First-principles data

Compound, Space group, Method, Crystal density [g/cc], Signed distance to the hull of all other phases (positive above) [meV per atom], Atomization energy per atom [eV atom⁻¹]
Cr2VO5, C2/c, r2SCAN, 4.92, 34, 5.70